Compound  Symmetry  Functional  Remark  Volume per atom [Å³ per atom]
IrC  Pnma  PET-OMAD-S (machine-learned potential)  doubtful: it relaxed to a cell whose proportions differ from the given one's by over 8%  11.5